formula  system  functional  remark  result
bare non-crystalline Al$_{2}$O$_{3}$  surface Al atom (bonded to 3 O, and to N of the adsorbate; 0.2 Å below the adsorbate-free surface's top heavy atom) beside intact adsorbed NH3, areal coverage of 0.90 per square nanometer  r2SCAN ΔSCF on r2SCAN+rVV10 geometries  one small patch, and a learned potential made the glass; its calibration, in a metal, may not carry over  core-level Al 2p3/2 binding energy (from the vacuum level of the adsorbate-free surface, calibrated to one measured line) 79.38 eV
clean (111) surface of aluminum  surface Al atom (bonded to 2 Al, and to 2 F and N of the adsorbate; 1.4 Å above the adsorbate-free surface's top heavy atom) beside reacted NF3 (split into N (on Al) and 3 × F (on Al)), areal coverage of 0.91 per square nanometer  PBEsol ΔSCF on r2SCAN+rVV10 geometries  its lab check passed, but had no case like this; other products may be lower  core-level Al 2p3/2 binding energy (from the Fermi level, calibrated to one measured line) 73.68 eV; core-level Al 2p3/2 binding-energy shift (relative to the substrate's own line) 1.03 eV